Computed values

MgCdSn2P4 (I-4, No. 82) (temperature: 300, mass of: Mg, mass: 112.4) was studied in Boltzmann equation in r2SCAN, with Mg's mass set to 112.4, where its share of κ_lat due to interband phonon tunnelling at 300 K (r2SCAN, Boltzmann equation, mass substitution on one element) equals 0.27 %, its four-phonon contribution to the total scattering rate of heat-carrying phonons at 300 K with one element's mass modified (BTE, r2SCAN) equals 14.7 %, its mean free path above which phonons carry half of the heat at 300 K (Boltzmann transport equation, r²SCAN, altered mass for one element) equals 383.3 nm, its κL along a at 300 K (BTE, r2SCAN, one element's mass modified) equals 20.01 W/mK, its κl,b (300 K, BTE, r2SCAN, mass substitution on one element) equals 20.01 W/mK and its lattice thermal conductivity along the c axis at 300 K (BTE, r2SCAN, one element's mass modified) equals 21.23 W/mK.

Within AMSET without the carriers' screening of phonons (r2SCAN's bands fitted to HSE06's, with spin-orbit coupling), MgCdSe2 (Pna21, No. 33) (temperature: 600, bands: hse06, carriers: electrons, doping: 19) is found to have an AMSET-calculated electron mobility μe at 600 K of 70 cm² V⁻¹ s⁻¹, an AMSET-calculated n-type mobility at 600 K along the axis with the second-highest mobility of 69 cm² V⁻¹ s⁻¹, a POP share of the total electron scattering rate at 600 K (pure crystal) of 96 %, an electron POP scattering rate at 600 K (undoped crystal) of 122.8 per ps, an electron mobility at n = 10¹⁹ cm⁻³ and 600 K (AMSET) of 56 cm² V⁻¹ s⁻¹ and an electrical conductivity at an electron concentration of 10¹⁹ cm⁻³ and 600 K (AMSET) of 90 S/cm.

Within r2SCAN, with independent particles, Zr3MnOs2 (P4/mmm, No. 123) (gap: HSE06, wavelength: 193, period: 100, width: 30, height: 150) is found to have an index of refraction of the film at 193 nm of 1.55 and an imaginary refractive index k of the film at 193 nm of 2.77.

ferroelectric LiTaO3 (R3c) was studied in G₀W₀@r2SCAN, where its G0W0 Fermi surface complexity factor for electrons equals 2.6, its electron effective mass m* from single-shot GW along the axis of smallest mass equals 0.87 m₀, its G0W0 electron effective mass along the heaviest direction equals 2.48 m₀, its assured electron Fermi-surface complexity factor Nv*K* at the G₀W₀ level equals 2.2 and its assured electron DOS mass mde from one-shot GW equals 2.67 m₀.

Within Boltzmann equation in r2SCAN, K2Te (Fm-3m) is found to have an off-diagonal share of the lattice thermal conductivity at 300 K from r2SCAN Boltzmann transport of 3.00 %, an anisotropy factor κ_lat(max)/κ_lat(min) at T = 300 K from the BTE with the r2SCAN meta-GGA of 1.00, a lowest principal lattice thermal conductivity at 300 K from the phonon Boltzmann equation with r2SCAN force constants of 2.52 W/mK, a mean relative spectral width of the phonon modes at 300 K from Boltzmann transport theory at the r²SCAN level of 2.30 %, a directionally averaged lattice thermal conductivity κL at 300 K from the r2SCAN phonon BTE of 2.52 W/mK and an isotropically averaged lattice contribution to the thermal conductivity for a crystallite size of 20 nm at 300 K (DFT, r2SCAN) of 1.19 W/mK.

Within DFT-r2SCAN, Ca2ZrTiGe2O10 (P-1, No. 2) is found to have an average volume per atom of 13 Å³ per atom.

Within r2SCAN+rVV10, Ga2SeS (P-6m2, No. 187) is found to have a formation energy of -0.7 eV/atom.

Within r2SCAN+rVV10, the (10-1) surface of Ba2Zn3F10 (C2/m) is found to have a valence band maximum below the vacuum level of 7.2 eV.

LiAg6F12 (R-3) was studied in r2SCAN, with independent particles, where its imaginary refractive index k of the film at 248 nm equals 0.46 and its index of refraction of the film at 248 nm equals 1.31.

chalcopyrite magnesium germanium arsenide was studied in DFT-HSE06, where its lattice thermal conductivity along the most conductive direction at 300 K from the Boltzmann transport equation with HSE06 equals 17.16 W/mK.

Within DFT-r2SCAN, SrPrCuGaO5 (Cc, No. 9) is found to have a formation energy of -2.5 eV/atom.

Within DFT-HSE06, InAl(BO3)2 (R-3, No. 148) is found to have a maximum phonon frequency ω_max at Γ (HSE06, no NAC) of 1277 1/cm, a Raman scattering efficiency of the strongest peak above 50 cm⁻¹ (HSE06) of 21.1 10⁻⁹ per cm and steradian, a total Raman scattering efficiency above 50 cm⁻¹ (HSE06, LO modes excluded) of 49.0 10⁻⁹ per cm and steradian, an integrated intensity of the strongest Raman mode normalized to the total spectral area, calculated with HSE06 of 43 % and a position of the strongest Raman peak (HSE06) of 504 1/cm.

Within the Boltzmann equation for a metal (r2SCAN, scaled by Ziman's formula, with PBEsol's spin-orbit correction), WAl (P4/nmm, No. 129) is found to have a resistivity due to phonon scattering at 77 K, calculated with Ziman's formula of 2.21 μΩ cm.

Within r2SCAN+rVV10, InSb2S3 (P-3m1, No. 164) is found to have a net magnetization of 0.0 μB per atom.

Within Boltzmann equation in the hybrid HSE06+D3, Ca3Bi2Te6 (R-3m, No. 166) (remark: relaxed again to a volume 8% smaller than its try's) is found to have a coherence fraction κC/κL at 300 K (HSE06, BTE) of 6.83 %, a mean fractional phonon linewidth ⟨Γ/ω⟩ at T = 300 K from HSE06 of 1.1 % and an average κL at 300 K (HSE06, BTE) of 2.54 W/mK.

Within DFT-r2SCAN, the (100) CaNi5Si2 surface (I4/mmm, No. 139) (non-spin-polarized) is found to have an electron work function of 3.9 eV.

Ga2GeS (I-42d, No. 122) was studied in Boltzmann equation in r2SCAN+rVV10, where its anisotropy factor κ_lat(max)/κ_lat(min) at T = 300 K from the BTE with the r2SCAN meta-GGA equals 1.01, its lowest principal lattice thermal conductivity at 300 K from the phonon Boltzmann equation with r2SCAN force constants equals 10.68 W/mK, its mode-averaged phonon linewidth normalized by frequency at 300 K in r2SCAN with van der Waals corrections equals 1.5 % and its directionally averaged lattice thermal conductivity κL at 300 K from the r2SCAN phonon BTE equals 10.77 W/mK.

HfGe2O6 (P-31m, No. 162) (gap: G0W0) was studied in derived from HSE06, and from the Bethe-Salpeter equation (on r2SCAN's bands, from G0W0's gap), with any spin-orbit correction, where its excitation energy of the lowest optically active exciton, including any spin-orbit correction equals 6.05 eV.

Zn2Cr5(PO4)6 (P-1, No. 2) was studied in r2SCAN+rVV10, where its ρ_calc equals 4.00 g/cm3, its E_hull (compound itself excluded from the hull) equals 7 meV atom⁻¹ and its cohesive energy per atom equals 5.40 eV/atom.

half-Heusler ScNiSb (F-43m) was studied in DFT-r2SCAN, where its average volume per atom equals 19 Å³ per atom.

the (310) Mg2Ga5 surface (I4/mmm, No. 139) was studied in DFT-r2SCAN, where its specific surface energy equals 0.8 J/m^2.

Within Boltzmann equation in r2SCAN+rVV10, chalcopyrite silver gallium telluride is found to have an off-diagonal share of the lattice thermal conductivity at 300 K from r2SCAN Boltzmann transport of 5.84 %, an anisotropy factor κ_lat(max)/κ_lat(min) at T = 300 K from the BTE with the r2SCAN meta-GGA of 1.05, a lowest principal lattice thermal conductivity at 300 K from the phonon Boltzmann equation with r2SCAN force constants of 1.50 W/mK, a mean relative spectral width of the phonon modes at 300 K from Boltzmann transport theory at the r²SCAN level of 3.32 %, a directionally averaged lattice thermal conductivity κL at 300 K from the r2SCAN phonon BTE of 1.55 W/mK and a r²SCAN+rVV10 κl,avg at T = 300 K and grain size d = 20 nm of 0.675 W/mK. As measured, AgGaTe2 (I-42d) has a thermal conductivity of 1 W/(m K) (chalcopyrite, 300 K).

Within DFT-r2SCAN, KAuSn (C2/m, No. 12) is found to have a net magnetization of 0.0 μB per atom.

the (201) Cd2Sb2AsI surface (C2/c, No. 15) was studied in r2SCAN+rVV10, where its specific surface energy equals 0.5 J/m^2.

Within r2SCAN+D3, tellurium tetrafluoride (P212121, No. 19) is found to have a frequency of the most intense infrared-active mode of 163 1/cm, an integrated molar absorption coefficient of the strongest IR line of 214 km/mol per formula unit, a total IR intensity per unit volume of 24.03 km/mol per Å³, a relative contribution of the strongest band to the total infrared intensity of 12 % and a highest Γ-point phonon frequency without LO–TO splitting of 674 1/cm.

Within G₀W₀@PBEsol, FeCuSb (P4/nmm, No. 129) is found to have a PBEsol+G0W0 quasiparticle lifetime of electrons 2 eV above the Fermi level of 3.5 fs, a hot-electron inelastic scattering length at 2 eV by G0W0 starting from PBEsol of 2.1 nm, a hot-electron inelastic scattering length at 5 eV by G0W0 starting from PBEsol of 1.6 nm, a τh at 2 eV (G₀W₀, PBEsol starting point) of 4.2 fs, a hole λ_inel (2 eV, G₀W₀ on PBEsol) of 1.0 nm and a ratio of majority-spin to minority-spin electron inelastic mean free paths at 2 eV (G0W0 on PBEsol) of 6.7.

the (010) Ga4SnSe7 surface (Pc, No. 7) was studied in r2SCAN+rVV10, where its specific surface energy equals 0.3 J/m^2.

InSnTe2 (R-3m, No. 166) was studied in the bands' velocities (r2SCAN, with PBEsol's spin-orbit correction), where its unscreened plasma frequency ωp from the r²SCAN functional equals 4.60 eV.

Within DFT-r2SCAN, AgMg2GaS4 (Pmn21, No. 31) is found to have a ρ_calc of 3.32 g/cm3, an E_hull (compound itself excluded from the hull) of 10 meV atom⁻¹ and a cohesive energy per atom of 3.75 eV/atom.

Within DFT-HSE06, TlDyTe2 (R-3m, No. 166) (remark: 4f levels left out) is found to have a calculated minimum direct energy gap of 2.04 eV.

Within DFT-r2SCAN, Y2TeSe2 (Immm, No. 71) is found to have a net magnetization of 0.0 μB per atom.

Fe2CoAl2B2 (Cmmm, No. 65) was studied in r2SCAN+DMFT at 600 K with a fixed double counting, where its relative change in ρ at one-tenth of the assumed scattering rate equals 32 % and its electronic contribution to the thermal conductivity of the paramagnetic phase at 600 K (DMFT) equals 11.6 W/mK.